Simulation summary

We ran rev-vdW-DF2 on the Si(CH3)3 adsorbate on Co(0001) and found that its shortest Si–Co bond length between adsorbate and surface is 2.58 Å and its intra-adsorbate C–Si bond length is 1.91 Å.

We ran transition-state theory on HSE06-D3(BJ)//r²SCAN+rVV10 on tetrakis(dimethylamido)hafnium adsorbed on a full inhibitor layer of bis(dimethylamino)dimethylsilane (bound by SiMe2(NMe2)2 + H* → SiC4H12N* + C2H7N; 1.7 per nm²), less one molecule per cell, on a-HfO2 with an OH site density of 6.7 sites/nm² (1.19 nm² cell) (remark: not checked against measurements; one patch of a glass that a learned potential made; with estimated vibrations) and found that its Arrhenius activation energy for molecular desorption (250 °C) is 1.60 eV, its log10(k_des/s⁻¹) for molecular desorption at 150 °C is 0.0, its log10(k_des/s⁻¹) for molecular desorption at 250 °C is 3.7 and its log10(k_des/s⁻¹) for molecular desorption at 350 °C is 6.1.

When gas-phase H⁺ formation via e⁻ + TaH → Ta + H⁺ + 2e⁻ is calculated with ωB97M-V//ωB97X-D3(BJ) (remark: not checked against measurements; a ground state's spin is unsure; an atom's spin-orbit lowering may be too small), the thermochemical threshold Eth(0 K) is 15.78 eV.

We ran harmonic transition-state theory on rev-vdW-DF2 on the reaction CCHCHCCHCHCH2CO* + O* → CCHCHCCHCHCHCO* + OH* on the Rh(211) surface (remark: this method missed its lab check on barriers) and found that its log10 of the forward rate constant in s⁻¹ at 200 °C, per site at unit coverages is -0.5, its log10 of the forward rate constant in s⁻¹ at 300 °C, per site at unit coverages is 1.9, its log10 of the forward rate constant in s⁻¹ at 400 °C, per site at unit coverages is 3.6 and its log10 of the site-normalized backward rate constant in s⁻¹ at unit coverages, 300 °C is -0.2.

We ran r²SCAN+rVV10//rev-vdW-DF2 on the surface reaction CH2CHC_ads → CHCHC_ads + H_ads on NiSi(010) terminated by both Ni and Si atoms (axis convention b < a < c) (remark: not checked against measurements) and found that its reaction energy for separately adsorbed reactants and products is 0.08 eV.

When Ga-site Ta (TaGa) in α-GaN (charge +2, no free-carrier scattering, 1e20 defects/cm³, averaged over directions) is calculated with PBEsol (partly with r²SCAN force constants) + T-matrix and Boltzmann transport (remark: the same calculation in r2SCAN missed its lab check on dopants that give free carriers; from a small supercell, whose images affect the defect strongly), the LTC at 300 K with the defect modelled solely by its mass difference ΔM is 111 W/(m·K).

We ran LAK on r²SCAN geometries on InGaZnO4 (R3m) with Ti on 25% of the Ga sites (3.1×10²¹ cm⁻³) (crystal with Ga and Zn in separate layers, periodic array of neutral dopants, at the undoped r2SCAN lattice, no spin-orbit coupling) (remark: not checked against measurements; dopant states pin the Fermi level, so the carrier count is an estimate) and found that its electron–dopant coupling strength (RMS matrix element × cell volume, Δk = 1.12 Å⁻¹, 2.69 eV from the CB edge) is 41 eV Å³.

We ran r2SCAN on a recoiling Si atom in Si3N4 (β-Si3N4 structure, bonded to 4 N, 182-atom cell at 0 K, kicked about 3° off the line of one of its bonds, away from that neighbour, 68° from pointing at a bonded neighbour, 87° from the c axis, on a line that passes 1.4 Å from the N atom 4.8 Å ahead, one trajectory after a recoil of 39.1 eV) (remark: not checked against measurements) and found that its trajectory maximum of E_pot − E_pot(perfect crystal) is 31.49 eV.

When Cu diffusion by exchange with a vacancy in TaSi2 (P6_222) (on Ta's site, paired with a vacancy of Ta) is calculated with r2SCAN (remark: this method missed its lab check; an upper bound), the extrinsic diffusion activation energy (fixed vacancy concentration) is 5.29 eV.

When an isolated pair of neutral Re atoms (lowest electronic state found, spin-unrestricted) is calculated with scalar-relativistic r²SCAN, the mean-square total spin ⟨S²⟩ at a distance of 1 Å is 2.40, the mean-square total spin ⟨S²⟩ at a distance of 1.1 Å is 2.30, the mean-square total spin ⟨S²⟩ at a distance of 1.2 Å is 2.01, the mean-square total spin ⟨S²⟩ at a distance of 1.3 Å is 0.81, the mean-square total spin ⟨S²⟩ at a distance of 1.4 Å is 2.01 and the mean-square total spin ⟨S²⟩ at a distance of 1.5 Å is 2.01.

When the Al adatom defect in free-standing monolayer h-BN is calculated with HSE06 (remark: such sites, shapes and spins missed their lab check), the net spin polarization N_↑ − N_↓ in the +1 charge state is 0.0 Bohr magnetons, the distance from Al to the nearest N atom, charge state q = +1 is 2.56 Å, the Bader charge of the Al atom in charge state +1 is 0.89 e, the net spin polarization N_↑ − N_↓ in the 0 charge state is 1 Bohr magnetons, the distance from Al to the nearest N atom, charge state q = 0 is 2.85 Å and the Bader charge of the Al atom in charge state 0 is 0.08 e.

We ran TASK on r²SCAN geometries on the coherent twin boundary on (111) in BAs (F-43m) (a rotation twin, under 2% compressive biaxial strain in the plane, repeated every 36 Å) (remark: not checked against measurements; a shift away from the gap comes only from the repetition) and found that its computed band gap reduction is -0.045 eV, its ΔEv relative to the perfect crystal is 0.021 eV and its conduction band minimum relative to that of the pristine bulk is 0.066 eV.